| formula | symmetry | theory | mean Bader atomic volume of iron [Å3] | mean Bader atomic volume of phosphorus [Å3] | mean Bader atomic volume of oxygen [Å3] |
|---|---|---|---|---|---|
| orthorhombic Fe2O(PO4) | Pnma, No. 62 | r²SCAN+U | 8.9 | 2.7 | 13.8 |